With ωB97M-V//ωB97X-D3(BJ), we obtain for gaseous Mn(CO)4 (name: tetracarbonylmanganese) (remark: a ground state's spin is unsure) a quartet–doublet electronic energy gap (E$_Q$ − E$_D$) of 0.08 eV.
Calculations on C (carbon) (space group Fd$\bar{3}$m) (under a constant hydrostatic pressure of 4 GPa, in tension along [111], other stresses relaxed, stress and strain counted from the hydrostatic state) with r²SCAN yield a transverse strain perpendicular to the loading direction and to [1$\bar{1}$0] at 13.2% tensile strain of -0.5 %, a transverse strain perpendicular to the loading direction and to [1$\bar{1}$0] at 13.8% tensile strain of -0.6 %, a transverse strain perpendicular to the loading direction and to [1$\bar{1}$0] at 14.4% tensile strain of -0.6 % and a transverse strain perpendicular to the loading direction and to [1$\bar{1}$0] at 15% tensile strain of -0.7 %.
Calculations on the reaction O-H* + Hf(NMe2)4 → O-Hf(NMe2)3* + HNMe2 (Hf(NMe2)4 = tetrakis(dimethylamido)hafnium) at a full inhibitor layer of (dimethylamino)trimethylsilane (bound by SiMe3(NMe2) + H* → SiC3H9* + C2H7N; 0.7 per nm²) on methylated amorphous SiO2 (a model of SiOCH), with 2.8 Si-CH3 and 1.4 OH per nm² (1.45 nm² cell, gas at 10 Pa) with transition-state theory on optB88-vdW//r2SCAN+rVV10 (remark: not checked against measurements; from a constrained structure, not a true saddle; one patch of a glass that a learned potential made; the slab may have a lower form; the top may be a constrained point on the way into the layer; with estimated vibrations) yield an Arrhenius activation energy of the reaction from the adsorbed state at 250 °C of 0.58 eV, a lg(k/s⁻¹) for the reaction starting from the adsorbed state, 250 °C of 4.3, a log k$_b$ (base 10, backward reaction, s⁻¹) at 250 °C of -0.1 and a log10 of the fraction of impinging molecules that react at 250 °C of -4.8.
Calculations on the reaction PH2C(CH3)3(g) → PHC(CH3)3* + H* (dissociative adsorption) at the two atoms of one dimer (bare Ge and bare Ge) on otherwise H-terminated Ge(001)-(2×1) (2.56 nm² cell) with r2SCAN+rVV10 yield a d(P-Ge) of the new bond, product of 2.32 Å and a d(H-Ge) of the new bond, product of 1.54 Å.
With BEEF-vdW on rescaled rev-vdW-DF2 geometries, we obtain for interstitial B in the subsurface of Si-terminated C54-TiSi$_2$(111) (axes a < b < c, 1.5 B atoms/nm², most stable site 2.15 to 4.3 Å deep) (remark: the same calculation in rev-vdW-DF2 missed its lab check on pure metals; the clean surface is partly reconstructed) an energy of absorption per B atom from BH$_3$ gas with release of 3/2 H$_2$ gas (negative if exothermic) of -0.03 eV and an energy relative to adsorbed B of 0.47 eV.
With transition-state theory on PBE0-D3(BJ), we obtain for the gas-phase reaction BCl2(OMe) → BHCl2 + HCHO (remark: not checked against measurements) a log10 of the high-pressure-limit unimolecular rate constant k∞ in s⁻¹ at 200 °C of -17.6, a log10 of the high-pressure-limit unimolecular rate constant k∞ in s⁻¹ at 300 °C of -12.2 and a log10 of the high-pressure-limit unimolecular rate constant k∞ in s⁻¹ at 400 °C of -8.4.
Calculations on gaseous IrHF2⁻ (doublet, anion of: difluorohydridoiridium) with ωB97X-D3(BJ) yield a ZPVE of 0.263 eV.
Calculations on H atom transfer from adsorbed Ni(CH$_2$CHCH$_2$)$_2$ to the Si-terminated NiSi$_2$(111) surface, leaving Ni(CH$_2$CHCH$_2$)(CH$_2$CCH$_2$)* with rev-vdW-DF2 (remark: this method puts whole depositions too far uphill) yield an energy of reaction with all species adsorbed separately of 0.21 eV.
Calculations on a Ge atom (bonded to 3 Si at 2.38 to 2.40 Å and 1 Ge at 2.44 Å; 6.6 Å into the Si0.75Ge0.25 from the interface) in a stack of nitrided SiO2 on Si0.75Ge0.25(110) strained to Si with PBEsol ΔSCF on HSE06 geometries (remark: atoms' shifts narrowly missed their lab check; one small model of the interface) yield a Ge 2p core-electron binding energy shift (ΔCEBE), with the Si$_{0.75}$Ge$_{0.25}$ interior average set to zero of 0.03 eV, an initial-state (IS) term of the Ge 2p core-level shift (CLS) with the mean line inside the Si$_{0.75}$Ge$_{0.25}$ set to zero of 0.03 eV and a final-state contribution to the Ge 2p core-level shift relative to the mean line inside the Si$_{0.75}$Ge$_{0.25}$ of 0.00 eV.
Calculations on the reaction SiHCl3(g) → SiHCl2* + Cl* (dissociative adsorption) at the two atoms of one dimer (bare Si and bare Si) on H-passivated Si(001)-2×1, except at the reaction site, with a single Sn atom in the closest non-bonded top-layer site of the same type (2.36 nm² cell) with transition-state theory on r2SCAN+rVV10 (remark: this method missed its lab check on barriers) yield a log10 of the rate constant in s⁻¹ from the adsorbed state at 800 °C of 11.0 and a log10 of the rate constant in s⁻¹ from the adsorbed state at 1000 °C of 11.1.
Calculations on a Zn atom (bonded to 4 O at 1.87 to 2.24 Å) in low-density amorphous structure of InGaZnO$_4$ at 5.24 grams per cubic centimetre (defect-free, quenched sample 1) with r2SCAN with semicore states (remark: such values missed their lab check; a learned potential made the glass) yield a C_Q(⁶⁷Zn) of 31.5 MHz.
With r²SCAN, we obtain for the V$_{As}$-H$_{i}$ complex in cubic boron monoarsenide (in its lowest form at each charge) (remark: not checked against measurements) a P$_{min}$ (q = +1, E$_F$ at VBM), lowest principal value of the elastic dipole tensor P$_{ij}$ (P > 0 for expansion) of 1.6 eV, a middle of the three eigenvalues of the elastic dipole P, charge state q = +1, Fermi level pinned at the VBM, P > 0 for expansion of 1.6 eV and a largest eigenvalue of the defect force-dipole tensor at charge +1, with the Fermi level at the valence band edge (positive when the defect expands the lattice) of 4.9 eV.
Calculations on the dissociative (e,2e) ionization of gas-phase RhF$_2$(OH) to OH⁺ and neutral RhF$_2$ with B2GP-PLYP-D3(BJ)//ωB97X-D3(BJ) (remark: not checked against measurements) yield a thermodynamic threshold energy at 0 K of 14.94 eV.
Calculations on an ordered monolayer of the thiol C12H10S (R-SH → RS* + ½ H2, R = biphenyl-4-yl) on bare (100)-oriented TiN surface with BEEF-vdW on rev-vdW-DF2 geometries (remark: this kind of calculation missed its lab check) yield an energetically most favorable coverage on a per-molecule basis (out of 3.2, 3.74 and 4.48) of 3.20 molecules/nm².
With GGA-PBEsol, we obtain for Ta$_{Mo}$ in C11b moly disilicide (remark: not checked against measurements) a relaxation volume of 3.0 Å³, a dE_f/dε for biaxial strain in the (001) plane, tension positive of -32 meV/% and a strain coefficient of the formation energy for uniaxial stress along [100], tension positive of -12 meV/%.
With harmonic transition-state theory on RPBE//rev-vdW-DF2, we obtain for the reaction Ru(tmm)(CO)3* → Ru(CO)3* + tmm* on Ru(0001) (tmm: trimethylenemethane) (remark: DFT didn't follow the whole path) a log10(k$_1$/s⁻¹), forward step, T = 200 °C of 5.6, a log10(k$_1$/s⁻¹), forward step, T = 300 °C of 6.8, a log10(k$_1$/s⁻¹), forward step, T = 400 °C of 7.6, a log10 k$_b$ (s⁻¹ per site, unit coverages) at 300 °C of -1.6 and a log10 γ at 300 °C, γ = reaction probability per gas-surface collision of -1.7.